First-principles data

Si-N cleavage reaction in the SiN_x wet etch by aqueous HF (model cluster SiH(OH)2-NHSiH3), 3 further explicit waters, etchant at 1 mol/L, associative path by r²SCAN-D4/SMD//B3LYP-D4 (remark: this method missed its lab check) -> ΔGRC relative to isolated reactants (T = 25 °C) 17.1 kJ mol⁻¹, activation free energy from the separated reactants to the first transition state (Si–F bond formation) at 25 °C 44.6 kJ mol⁻¹, ΔG of the adduct intermediate with respect to the separate reactants at 25 °C -17.6 kJ mol⁻¹, G(TS2) − G(separated reactants) for the Si–N bond-breaking step at 25 °C -10.4 kJ mol⁻¹, Gibbs energy ΔG of the post-reactive complex relative to the reactants at infinite separation (25 °C) -45.3 kJ mol⁻¹
the aqueous cleavage of the Si-H bond of Si(AsH2)(SiH3)(OH)-H (a cluster model of silicon with arsenic) by water, 3 further explicit waters, in pure water, associative path by r²SCAN-D4/SMD//B3LYP-D4 (remark: this method missed its lab check) -> ΔGRC relative to isolated reactants (T = 25 °C) 10.6 kJ mol⁻¹, Gibbs energy change at 25 °C on going from the separated reactants to transition state 1 (Si-O formation accompanied by 2 H transfers) 81.9 kJ mol⁻¹, ΔG of the adduct intermediate with respect to the separate reactants at 25 °C 81.7 kJ mol⁻¹, Gibbs energy change from the separated reactants to transition state 2 (Si–H bond scission accompanied by hydrogen transfer) at 25 °C 77.6 kJ mol⁻¹, Gibbs energy ΔG of the post-reactive complex relative to the reactants at infinite separation (25 °C) -72.3 kJ mol⁻¹
H3O⁺-assisted Ge–O bond scission of Ge(OH)3-OH by aqueous HF, 3 further explicit waters, etchant at 1 mol/L, its parts already together, associative path by r²SCAN-D4/SMD//B3LYP-D4 (remark: this method missed its lab check) -> ΔGRC relative to isolated reactants (T = 25 °C) 19.9 kJ mol⁻¹, first transition-state free energy with respect to infinitely separated reactants (germanium–fluorine bond formation and hydrogen transfer, 25 °C) 29.4 kJ mol⁻¹, Gibbs energy change from the separated reactants to the first intermediate (adduct) at 25 °C 20.4 kJ mol⁻¹, ΔG(IM2) relative to isolated reactants (adduct, T = 25 °C) 4.8 kJ mol⁻¹, free energy of adduct intermediate IM3 with respect to the isolated reactants at 25 °C -2.1 kJ mol⁻¹, relative Gibbs energy of TS3 (Ge-O scission, 25 °C, separated reactants = 0) 16.2 kJ mol⁻¹
aqueous cleavage of the Si-O bond of Si(OSi(OH)3)(OH)2-OSi(OH)3 (a cluster model of SiO2) by OH⁻, 3 further explicit waters, etchant at 1 mol/L, associative path by r²SCAN-D4/SMD//B3LYP-D4 (remark: this method missed its lab check) -> ΔGRC relative to isolated reactants (T = 25 °C) -51.5 kJ mol⁻¹, first transition-state free energy with respect to infinitely separated reactants (silicon–oxygen bond formation and hydrogen transfer, 25 °C) -4.2 kJ mol⁻¹, ΔG of the adduct intermediate with respect to the separate reactants at 25 °C -12.2 kJ mol⁻¹, G(TS2) − G(separated reactants) for the Si–O bond-breaking step at 25 °C 6.4 kJ mol⁻¹, Gibbs energy ΔG of the post-reactive complex relative to the reactants at infinite separation (25 °C) -36.5 kJ mol⁻¹